Simulation summary

At the r²SCAN level, Ba2CuAu3Sn4 [P-4m2] shows an electric field gradient Vzz at Ba of 3.71 ×10²¹ V/m², an EFG asymmetry parameter η at the Ba site of 0.11, an unsigned quadrupole coupling constant (QCC) of Ba of 21.2 MHz, a position of the highest-frequency peak in the barium NQR spectrum of 10.6 MHz, an electric field gradient Vzz at Cu of -1.13 ×10²¹ V/m² and an EFG asymmetry parameter η at the Cu site of 0.00.

According to r²SCAN, TiWB2 [Amm2] has a modulus of elasticity in shear of 240 GPa, a Young's modulus E of 565 GPa, a Poisson ratio (ν) of 0.18, a mass density of 10.3 g/cm3, an incompressibility K of 294 GPa and an elastic anisotropy (universal index) of 0.07.

At the r²SCAN level, YPdTl [P-62m] shows a ρλ along the worst axis of 31.0 ×10⁻¹⁶ Ω m².

At the r2SCAN+U level, LiBiNiF6 [P4_2nm] shows an electric field gradient Vzz at Li of -0.03 ×10²¹ V/m², an EFG asymmetry parameter η at the Li site of 0.10, an unsigned quadrupole coupling constant (QCC) of Li of 0.029 MHz, a position of the highest-frequency peak in the lithium NQR spectrum of 0.015 MHz, an electric field gradient Vzz at Bi of 9.35 ×10²¹ V/m² and an EFG asymmetry parameter η at the Bi site of 0.94.

At the r²SCAN level, CaCrH5 [Pnma] shows an electric field gradient Vzz at Ca of 0.86 ×10²¹ V/m², an EFG asymmetry parameter η at the Ca site of 0.05, an unsigned quadrupole coupling constant (QCC) of Ca of 0.850 MHz, a position of the highest-frequency peak in the calcium NQR spectrum of 0.182 MHz, an electric field gradient Vzz at Cr of -1.95 ×10²¹ V/m² and an EFG asymmetry parameter η at the Cr site of 0.93.

At the r2SCAN+U level, PbFe(BO3)2 [R-3] shows a ΔEf of -2.04 eV per atom.

According to r2SCAN+rVV10, Sn2SiSe4 [P2_1/c] has a calculated smallest direct gap including spin–orbit coupling (SOC) of 1.51 eV.

At the r²SCAN level, YNi4In [Cmmm] shows a ρλ along the worst axis of 13.8 ×10⁻¹⁶ Ω m².